Relaxed structures from a DFT study of O on As's site next to interstitial H in GaAs (F-43m)

They can include metastable forms and reference structures, such as a clean host or a free molecule. Learned potentials proposed many of the starting structures, and made any amorphous part.

A periodic cell (As107Ga108HO, charge +1, net moment 1 μB), relaxed in HSE06:
217
Lattice="0 0 -17.0037 17.0042 0 0 0 -17.0043 0" pbc="T T T"
Ga 5.715 -16.967 -16.965
Ga 8.524 -14.158 -17.001
Ga 2.873 -14.122 -16.965
Ga 5.68 -11.314 -17
As 1.416 -4.122 -15.703
As 15.717 -1.418 -15.705
As 7.126 -15.558 -15.557
As 12.778 -15.601 -15.6
As 15.602 -12.763 -15.594
As 4.281 -12.712 -15.557
As 9.941 -12.746 -15.581
As 1.42 -9.911 -15.586
As 7.093 -9.897 -15.581
As 12.766 -9.915 -15.59
As 4.237 -7.06 -15.6
As 9.923 -7.072 -15.591
As 15.601 -7.065 -15.598
As 7.075 -4.236 -15.595
As 12.774 -4.237 -15.598
As 9.928 -1.414 -15.587
As 1.481 -15.545 -15.544
As 4.292 -1.354 -15.546
Ga 8.524 -17.001 -14.158
Ga 0.006 -14.162 -14.161
Ga 5.686 -14.152 -14.152
Ga 11.36 -14.176 -14.176
Ga 2.837 -11.314 -14.158
Ga 8.511 -11.327 -14.17
Ga 14.177 -11.343 -14.182
Ga 0.001 -8.489 -14.179
Ga 5.662 -8.478 -14.176
Ga 11.337 -8.501 -14.18
Ga 8.495 -5.66 -14.182
Ga 14.175 -5.663 -14.179
Ga 2.819 -5.589 -14.247
Ga 0.004 -2.829 -14.183
Ga 5.675 -2.828 -14.163
Ga 11.35 -2.833 -14.18
Ga 14.25 -0.015 -14.248
Ga 2.872 -16.967 -14.123
As 15.602 -15.596 -12.764
As 12.766 -12.754 -12.753
As 9.927 -9.912 -12.751
As 15.596 -9.921 -12.763
As 7.085 -7.071 -12.753
As 12.756 -7.082 -12.763
As 1.426 -7.04 -12.795
As 4.243 -4.236 -12.763
As 9.918 -4.241 -12.764
As 15.595 -4.243 -12.762
As 1.427 -1.407 -12.757
As 12.8 -1.409 -12.795
As 4.281 -15.558 -12.712
As 9.942 -15.583 -12.745
As 1.43 -12.748 -12.747
As 7.101 -12.738 -12.737
As 4.257 -9.897 -12.745
As 7.09 -1.404 -12.748
Ga 14.168 -8.51 -11.352
Ga 11.328 -5.67 -11.352
Ga 11.364 -0.007 -11.35
Ga 5.68 -17.001 -11.314
Ga 2.837 -14.158 -11.314
Ga 8.512 -14.171 -11.326
Ga 14.178 -14.183 -11.344
Ga 0.002 -11.34 -11.34
Ga 5.668 -11.327 -11.327
Ga 11.339 -11.34 -11.34
Ga 2.828 -8.474 -11.35
Ga 8.498 -8.499 -11.34
Ga 0.002 -5.665 -11.347
Ga 5.656 -5.66 -11.343
Ga 2.831 -2.825 -11.336
Ga 8.498 -2.832 -11.34
Ga 14.174 -2.832 -11.347
Ga 0.008 -0.003 -11.336
As 1.42 -15.587 -9.91
As 7.093 -15.583 -9.897
As 12.767 -15.592 -9.914
As 9.927 -12.752 -9.911
As 15.597 -12.765 -9.92
As 4.257 -12.746 -9.897
As 1.427 -9.927 -9.928
As 7.087 -9.912 -9.912
As 12.756 -9.923 -9.923
As 4.247 -7.072 -9.915
As 9.916 -7.082 -9.923
As 15.588 -7.093 -9.938
As 1.417 -4.248 -9.921
As 7.074 -4.241 -9.92
As 12.745 -4.25 -9.937
As 4.251 -1.414 -9.91
As 9.912 -1.408 -9.927
As 15.591 -1.417 -9.92
Ga 0.001 -14.18 -8.488
Ga 5.662 -14.176 -8.479
Ga 11.337 -14.181 -8.501
Ga 14.168 -11.353 -8.511
Ga 2.828 -11.349 -8.475
Ga 8.498 -11.34 -8.499
Ga 5.658 -8.501 -8.501
Ga 11.328 -8.511 -8.51
Ga 16.998 -8.526 -8.526
Ga 2.828 -5.66 -8.495
Ga 8.486 -5.67 -8.51
Ga 14.155 -5.683 -8.53
Ga 5.658 -2.833 -8.488
Ga 11.314 -2.84 -8.524
Ga 16.997 -2.842 -8.503
Ga 2.825 -0.009 -8.492
Ga 8.488 -0.007 -8.474
Ga 14.179 -0.007 -8.494
As 4.238 -15.601 -7.06
As 9.924 -15.592 -7.072
As 15.603 -15.6 -7.063
As 7.085 -12.754 -7.072
As 12.756 -12.765 -7.082
As 4.248 -9.915 -7.073
As 9.916 -9.923 -7.082
As 15.588 -9.938 -7.094
As 1.413 -7.114 -7.115
As 7.075 -7.082 -7.082
As 12.744 -7.094 -7.095
As 15.567 -4.272 -7.113
As 4.24 -4.237 -7.064
As 9.901 -4.25 -7.093
As 1.41 -1.425 -7.077
As 12.728 -1.422 -7.111
As 1.427 -12.794 -7.04
As 7.043 -1.409 -7.039
Ga 8.494 -14.183 -5.66
Ga 14.175 -14.18 -5.663
Ga 11.327 -11.353 -5.67
Ga 0.002 -11.347 -5.666
Ga 5.656 -11.343 -5.661
Ga 2.828 -8.495 -5.66
Ga 8.486 -8.51 -5.67
Ga 14.154 -8.532 -5.685
Ga 5.659 -5.663 -5.664
Ga 11.308 -5.683 -5.684
Ga 16.971 -5.726 -5.724
Ga 14.119 -2.867 -5.719
Ga 8.491 -2.832 -5.664
Ga 11.344 -0.007 -5.659
Ga 2.821 -14.245 -5.59
Ga 2.796 -2.846 -5.636
Ga 5.59 -0.014 -5.588
Ga 16.995 -0.038 -5.634
As 12.744 -9.938 -4.25
As 15.566 -7.116 -4.273
As 1.359 -4.32 -4.32
As 12.725 -4.272 -4.271
As 15.527 -1.476 -4.311
As 7.074 -15.596 -4.236
As 12.775 -15.6 -4.236
As 4.244 -12.763 -4.237
As 9.918 -12.765 -4.242
As 15.595 -12.761 -4.243
As 1.417 -9.921 -4.248
As 7.075 -9.921 -4.242
As 4.24 -7.065 -4.237
As 9.901 -7.093 -4.25
As 7.076 -4.243 -4.243
As 9.918 -1.417 -4.247
As 1.419 -15.701 -4.123
As 4.133 -1.418 -4.121
Ga 14.114 -5.726 -2.868
Ga 16.892 -2.957 -2.946
Ga 0.004 -14.184 -2.83
Ga 5.677 -14.162 -2.828
Ga 11.35 -14.18 -2.833
Ga 2.831 -11.336 -2.826
Ga 8.498 -11.34 -2.832
Ga 14.172 -11.347 -2.832
Ga 5.659 -8.489 -2.833
Ga 11.313 -8.526 -2.841
Ga 16.996 -8.503 -2.842
Ga 8.491 -5.665 -2.832
Ga 2.796 -5.636 -2.847
Ga 5.655 -2.829 -2.83
Ga 11.336 -2.842 -2.841
Ga 8.502 -0.003 -2.826
Ga 14.204 -0.038 -2.844
Ga 2.766 -0.065 -2.493
H 0.788 -2.094 -2.045
As 15.518 -4.32 -1.475
As 15.715 -15.701 -1.415
As 9.928 -15.587 -1.414
As 4.294 -15.545 -1.353
As 1.427 -12.758 -1.407
As 12.798 -12.794 -1.408
As 7.091 -12.748 -1.404
As 4.252 -9.911 -1.414
As 9.91 -9.927 -1.407
As 15.59 -9.921 -1.417
As 1.409 -7.076 -1.425
As 12.724 -7.114 -1.421
As 7.043 -7.04 -1.408
As 9.918 -4.248 -1.417
As 4.135 -4.122 -1.418
As 7.081 -1.407 -1.407
As 12.762 -1.425 -1.425
O 1.948 -0.882 -0.886
Ga 2.764 -2.494 -0.07
Ga 0.341 -0.065 -0.068
Ga 14.248 -14.245 -0.013
Ga 0.008 -11.336 -0.003
Ga 11.363 -11.349 -0.006
Ga 2.825 -8.492 -0.01
Ga 8.488 -8.474 -0.006
Ga 14.178 -8.495 -0.006
Ga 11.344 -5.66 -0.006
Ga 5.591 -5.589 -0.015
Ga 16.992 -5.636 -0.038
Ga 8.502 -2.826 -0.003
Ga 14.202 -2.846 -0.038
Ga 11.347 -0.009 -0.009

A periodic cell (As107Ga108HO), relaxed in HSE06:
217
Lattice="0 0 -17.0037 17.0042 0 0 0 -17.0043 0" pbc="T T T"
Ga 5.744 -16.983 -16.979
Ga 2.789 -14.231 -16.997
Ga 8.52 -14.152 -16.999
Ga 14.15 -14.172 -16.999
Ga 8.492 -8.527 -17
Ga 5.704 -5.696 -16.995
Ga 11.31 -5.696 -16.999
Ga 14.082 -2.879 -16.96
Ga 8.513 -2.842 -16.997
As 1.317 -15.787 -15.787
As 1.462 -4.124 -15.715
As 7.125 -15.562 -15.561
As 12.735 -15.586 -15.586
As 4.218 -12.786 -15.597
As 15.592 -12.772 -15.599
As 9.93 -12.737 -15.581
As 1.414 -9.922 -15.592
As 7.06 -9.933 -15.586
As 12.772 -9.916 -15.586
As 4.247 -7.08 -15.595
As 9.903 -7.111 -15.579
As 15.605 -7.062 -15.593
As 7.099 -4.26 -15.579
As 12.691 -4.288 -15.552
As 15.518 -1.453 -15.593
As 9.917 -1.418 -15.577
As 4.337 -1.378 -15.546
Ga 0.013 -14.277 -14.275
Ga 2.79 -16.996 -14.229
Ga 8.519 -17.001 -14.15
Ga 14.152 -17 -14.172
Ga 5.657 -14.17 -14.169
Ga 11.335 -14.163 -14.162
Ga 2.822 -11.354 -14.176
Ga 8.493 -11.335 -14.168
Ga 14.187 -11.344 -14.171
Ga 0.005 -8.492 -14.177
Ga 5.652 -8.505 -14.167
Ga 11.343 -8.511 -14.167
Ga 8.502 -5.683 -14.157
Ga 14.17 -5.673 -14.167
Ga 2.829 -5.601 -14.238
Ga 0.007 -2.821 -14.212
Ga 5.704 -2.844 -14.144
Ga 11.31 -2.841 -14.144
As 4.22 -15.597 -12.784
As 15.592 -15.6 -12.771
As 1.395 -12.808 -12.808
As 7.075 -12.753 -12.752
As 12.762 -12.752 -12.751
As 4.234 -9.927 -12.756
As 9.917 -9.922 -12.752
As 15.598 -9.917 -12.757
As 1.429 -7.048 -12.792
As 4.247 -4.245 -12.76
As 15.605 -4.247 -12.778
As 1.414 -1.417 -12.774
As 12.749 -1.424 -12.751
As 9.929 -15.582 -12.736
As 7.072 -7.092 -12.747
As 12.758 -7.092 -12.748
As 9.903 -4.261 -12.729
As 7.098 -1.412 -12.736
Ga 2.822 -14.176 -11.353
Ga 0.007 -11.359 -11.358
Ga 5.642 -0.001 -11.352
Ga 8.492 -14.169 -11.334
Ga 14.187 -14.172 -11.343
Ga 5.658 -11.335 -11.335
Ga 11.337 -11.338 -11.337
Ga 2.824 -8.489 -11.35
Ga 8.499 -8.505 -11.335
Ga 14.178 -8.507 -11.332
Ga 0.005 -5.662 -11.348
Ga 5.651 -5.673 -11.334
Ga 11.343 -5.673 -11.328
Ga 2.824 -2.831 -11.344
Ga 8.492 -2.839 -11.312
Ga 14.187 -2.835 -11.347
Ga 0.002 -0.007 -11.345
Ga 11.349 -0.001 -11.327
As 1.414 -15.592 -9.922
As 7.061 -15.587 -9.931
As 12.772 -15.587 -9.916
As 4.235 -12.756 -9.927
As 9.916 -12.753 -9.921
As 15.598 -12.757 -9.917
As 1.412 -9.919 -9.92
As 7.078 -9.92 -9.92
As 12.754 -9.92 -9.919
As 4.234 -7.083 -9.912
As 9.917 -7.087 -9.918
As 15.598 -7.082 -9.922
As 7.06 -4.253 -9.907
As 12.772 -4.253 -9.924
As 1.414 -4.248 -9.918
As 4.238 -1.418 -9.92
As 9.925 -1.419 -9.92
As 15.593 -1.418 -9.92
Ga 8.494 -17.002 -8.526
Ga 0.006 -14.177 -8.491
Ga 5.651 -14.168 -8.504
Ga 11.343 -14.168 -8.51
Ga 2.825 -11.35 -8.49
Ga 8.499 -11.336 -8.504
Ga 14.178 -11.334 -8.506
Ga 0.007 -8.482 -8.481
Ga 5.658 -8.505 -8.504
Ga 11.337 -8.503 -8.502
Ga 2.822 -5.664 -8.486
Ga 8.493 -5.671 -8.505
Ga 14.187 -5.668 -8.496
Ga 0.002 -2.83 -8.493
Ga 5.64 -2.835 -8.487
Ga 11.349 -2.836 -8.513
Ga 2.825 -0.005 -8.496
Ga 14.187 -0.001 -8.491
As 4.246 -15.595 -7.079
As 9.904 -15.579 -7.109
As 15.605 -15.593 -7.062
As 7.072 -12.748 -7.092
As 12.757 -12.748 -7.092
As 4.235 -9.913 -7.083
As 9.916 -9.918 -7.087
As 15.598 -9.922 -7.082
As 7.075 -7.087 -7.087
As 12.762 -7.088 -7.088
As 9.93 -4.258 -7.103
As 4.218 -4.242 -7.054
As 15.592 -4.241 -7.068
As 1.415 -1.418 -7.066
As 7.097 -1.424 -7.104
As 12.749 -1.412 -7.09
As 1.429 -12.791 -7.049
As 1.395 -7.031 -7.032
Ga 5.703 -16.997 -5.694
Ga 11.312 -17 -5.694
Ga 8.503 -14.158 -5.682
Ga 14.17 -14.168 -5.672
Ga 0.006 -11.348 -5.662
Ga 5.651 -11.336 -5.672
Ga 11.343 -11.329 -5.672
Ga 2.822 -8.487 -5.663
Ga 8.492 -8.506 -5.67
Ga 14.186 -8.497 -5.667
Ga 5.657 -5.67 -5.67
Ga 11.335 -5.677 -5.676
Ga 8.519 -2.84 -5.688
Ga 14.15 -2.84 -5.668
Ga 2.829 -14.239 -5.601
Ga 0.013 -5.564 -5.563
Ga 2.789 -2.842 -5.609
Ga 0.008 -0.013 -5.627
As 7.099 -15.58 -4.26
As 12.694 -15.554 -4.286
As 9.904 -12.73 -4.26
As 7.061 -9.909 -4.253
As 12.772 -9.924 -4.253
As 9.929 -7.103 -4.258
As 7.125 -4.278 -4.278
As 12.735 -4.254 -4.253
As 4.336 -1.459 -4.291
As 9.917 -1.418 -4.262
As 15.52 -1.384 -4.25
As 4.246 -12.761 -4.244
As 15.605 -12.778 -4.247
As 1.414 -9.918 -4.248
As 4.22 -7.055 -4.243
As 15.591 -7.068 -4.24
As 1.465 -15.716 -4.124
As 1.317 -4.053 -4.053
Ga 14.087 -16.963 -2.877
Ga 5.744 -2.86 -2.857
Ga 8.513 -16.999 -2.841
Ga 0.008 -14.213 -2.822
Ga 5.703 -14.146 -2.843
Ga 11.312 -14.146 -2.84
Ga 2.825 -11.344 -2.83
Ga 8.494 -11.314 -2.838
Ga 14.186 -11.348 -2.835
Ga 0.002 -8.494 -2.829
Ga 5.642 -8.488 -2.835
Ga 11.349 -8.513 -2.835
Ga 8.519 -5.689 -2.839
Ga 14.152 -5.668 -2.84
Ga 2.79 -5.61 -2.843
Ga 11.325 -2.834 -2.833
Ga 3.083 -0.079 -2.756
Ga 16.827 -2.511 -2.511
As 15.52 -15.59 -1.452
As 4.336 -4.293 -1.458
As 9.917 -15.578 -1.418
As 4.336 -15.549 -1.376
As 1.415 -12.773 -1.418
As 7.097 -12.736 -1.412
As 12.749 -12.75 -1.423
As 4.238 -9.919 -1.418
As 9.924 -9.919 -1.417
As 15.593 -9.92 -1.418
As 1.414 -7.066 -1.419
As 7.098 -7.104 -1.423
As 12.749 -7.089 -1.412
As 9.917 -4.262 -1.417
As 15.518 -4.247 -1.382
H 1.527 -1.419 -1.417
O 2.511 -1.419 -1.415
As 7.112 -1.418 -1.418
As 12.735 -1.418 -1.418
Ga 16.827 -0.325 -0.325
Ga 3.083 -2.758 -0.077
Ga 5.64 -11.353 -0.001
Ga 0.002 -11.347 -0.006
Ga 11.348 -11.327 0
Ga 2.824 -8.496 -0.005
Ga 14.187 -8.492 0
Ga 0.007 -5.627 -0.015
Ga 11.325 -0.003 -0.002
